DFT results

Q: What does DFT (PBEsol) give for Sn3Ge4SeTe6 (space group Cm, no. 8) (-2% (001) biaxial strain)?
A: The energy relative to the unstrained cell is 3.372 meV/atom and the mean in-plane stress, positive in tension is -0.974 GPa.

Q: What does DFT (PBEsol) give for Ni2Zn2SbAs (space group P4mm) (-1.5% uniaxial strain along [001], other dimensions held) (remark: doubtful)?
A: The energy relative to the unstrained cell is 1.914 meV/atom.

Task: estimate the DFT (PBEsol) result for InNaO2 (space group R-3m, no. 166) (+2% [11-20] uniaxial strain).
Answer: energy relative to the unstrained cell 2.681 meV/atom and uniaxial stress, positive in tension 3.582 GPa

Q: What does PET-OMAD-S (machine-learned potential) give for ZrHf2N2 (space group R-3m, no. 166) (+2.4% equibiaxial strain in (10-10), other strain components zero)?
A: The energy relative to the unstrained cell is 22.05 meV/atom and the mean in-plane stress, positive in tension is 10.02 GPa.